Calculated properties

At the r²SCAN level, SrAu$_{6}$Ge$_{2}$ in No. 123 shows a reflectance at 450 nm of 59 %, a reflectance at 550 nm of 61 %, a reflectance at 633 nm of 61 % and a reflectance at 650 nm of 61 %.
At the r²SCAN level, LaCu$_{2}$In$_{2}$ in No. 12 shows a reflectance at 450 nm of 49 %, a reflectance at 550 nm of 57 %, a reflectance at 633 nm of 57 % and a reflectance at 650 nm of 57 %.
At the r²SCAN level, RhNb$_{3}$S$_{6}$ in No. 2 shows a reflectance at 450 nm of 39 %, a reflectance at 550 nm of 38 %, a reflectance at 633 nm of 42 % and a reflectance at 650 nm of 43 %.
At the r²SCAN level, Ni$_{5}$Si$_{2}$ in No. 66 shows a reflectance at 450 nm of 49 %, a reflectance at 550 nm of 59 %, a reflectance at 633 nm of 59 % and a reflectance at 650 nm of 59 %.